Simulation summary

[PBE] ScLiCs2Cl6 in R-3m: hole mass (harmonic mean over directions) = 1.967 m_e
[r2SCAN] Cs2S3 in Cmc21: hole mass (harmonic mean over directions) = 3.718 m_e
[PBE+D3(BJ)] Ga4TeSe2S in P3m1, P3m1 order with 25% unlike pairs: hole mass (harmonic mean over directions) = 0.273 m_e, energy relative to the P3m1 order with 0% unlike pairs = 0.673 meV/atom
[PBE] Y2Mg3As4 in P-43m, +1.5% biaxial strain in the (001) plane: hole mass (harmonic mean over directions) = 0.485 m_e, energy relative to the unstrained cell = 3.257 meV/atom, mean in-plane stress, positive in tension = 1.188 GPa
[PBEsol] Cs2ClBr in P4mm (remark: doubtful): hole mass (harmonic mean over directions) = 1.855 m_e
[r2SCAN] Al2AsSb in R3m: hole mass (harmonic mean over directions) = 0.256 m_e
[WC] BaLi2Se2 in I4/mmm: hole mass (harmonic mean over directions) = 0.532 m_e, shear modulus (Hill average) = 25.58 GPa, Young's modulus (Hill average) = 63.82 GPa, elastic constant C11 = 91.56 GPa, elastic constant C12 = 11.71 GPa
[r2SCAN] LaAs3O9 in C222_1, on the lattice of LaP3O9 (remark: doubtful): hole mass (harmonic mean over directions) = 2.920 m_e